Ni2GaAs in Pmn2_1, no. 31; PBEsol; density 8.26 g/cm³; energy above competing phases 14 meV/atom; states at Fermi level 0.32 per eV per atom
HfTi2N3 in P-3m1, no. 164; r²SCAN; formation energy -1.90 eV/atom
TbY3O6 in Ia-3, no. 206, temperature: 300; Boltzmann equation in the hybrid HSE06; mean lattice thermal conductivity at 300 K by the Boltzmann equation in HSE06 10.28 W/(m K); lattice thermal conductivity in HSE06 at 300 K in the worst direction 10.3 W/(m K); ratio of the best direction's lattice thermal conductivity to the worst's at 300 K by the Boltzmann equation in HSE06 1.00; mean width of the phonons, as a share of their frequency, at 300 K by the Boltzmann equation in HSE06 1.50 %; share of the lattice thermal conductivity that is tunnelling between modes at 300 K by the Boltzmann equation in HSE06 7.00 %
Ba2Sr3P3H in Cm, no. 8; r²SCAN+rVV10; calculated least direct gap 1.55 eV
Mg2CdCl6 in P-31m, no. 162, temperature: 300; r²SCAN+rVV10; lattice thermal conductivity along c at 300 K by the Boltzmann equation in r2SCAN 0.85 W/(m K)
Li2BeSnTe4 in I-4; Meep, on r²SCAN+rVV10 with the gap of HSE06; wire-grid extinction ratio at 248 nm 65.1 dB; wire-grid transmittance at 248 nm 41 %
Na3PO4 in Pmn2_1, no. 31; r²SCAN; hydrostatic piezoelectric coefficient 0.4 pC/N; least principal strain coefficient in a field along the polar axis -8.1 pC/N; largest piezoelectric shear coefficient 18.4 pC/N; largest coupling of a shear thickness vibration 16.8 %
K2ZnSnSe4 in I-42m, no. 121; DD-r²SCANH with spin-orbit coupling; excess of the least direct gap over the band gap by DD-r2SCANH 0.04 eV
Bi2SeS2 in R3m, (01-18) surface; r²SCAN+rVV10; surface energy 0.41 J/m2
CdIn2SnP4 in I-42m, no. 121, temperature: 300; HSE06; lattice thermal conductivity in its best direction at 300 K by the Boltzmann equation in HSE06 31.46 W/(m K); mean lattice thermal conductivity with one isotope of each element at 300 K by the Boltzmann equation in HSE06 32.28 W/(m K); share of the heat-carrying phonons' scattering that is by four-phonon collisions at 300 K by the Boltzmann equation in HSE06 16.7 %; free path beyond which half of the heat is carried at 300 K by the Boltzmann equation in HSE06 492.4 nm; lattice thermal conductivity along a at 300 K by the Boltzmann equation in HSE06 30.79 W/(m K); lattice thermal conductivity along b at 300 K by the Boltzmann equation in HSE06 30.79 W/(m K)
Mg6B11N2 in R-3m; r²SCAN; formation energy -0.29 eV/atom
SrY3Te3I2 in P3m1, no. 156; r²SCAN+rVV10; formation energy -1.63 eV/atom
WO3 in R-3c, no. 167; r²SCAN with the gap of HSE06, with independent particles; film's extinction coefficient k at 248 nm 1.52; film's refractive index n at 248 nm 2.43
NaCu5S3 in P6_322, no. 182; r²SCAN+rVV10; shear modulus 27 GPa; Young's modulus 70 GPa
LiTiCoSi in F-43m, no. 216; r²SCAN; magnetic moment 0.00 μB/atom
Zr2MoTc3 in P63/mmc; r²SCAN; density 9.13 g/cm³; energy above competing phases 32 meV/atom; cohesive energy 6.25 eV/atom; states at Fermi level 1.08 per eV per atom
V3S in I-42m; r²SCAN; density 6.15 g/cm³; energy above competing phases 43 meV/atom; cohesive energy 4.86 eV/atom; states at Fermi level 0.76 per eV per atom
ordered InSe0.5S0.5 in R3m, no. 160; r²SCAN; magnetic moment 0.00 μB/atom
antiperovskite Ba3SnO in Pm-3m; r²SCAN+rVV10; formation energy -1.67 eV/atom
BaVO3 in P63/mmc; r²SCAN; magnetic moment 0.20 μB/atom
Bi2FeGaO6 in Pc, no. 7; r²SCAN+U, with HSE06's ε∞; largest longitudinal piezoelectric voltage coefficient 134.1 mV m/N; largest coupling of a longitudinal thickness vibration 39.2 %; largest coupling of a shear thickness vibration 66.4 %; largest harvesting figure e31,f²/ε 72.3 GPa
FeB2 in P6/mmm, no. 191; r²SCAN; largest atomic moment 1.84 μB; magnetisation 0.99 T
K11Bi5O12 in Cm; r²SCAN+rVV10; volume 21.2 Å³/atom
hexagonal PdTe, (21-30) slab; r²SCAN; surface energy 0.50 J/m2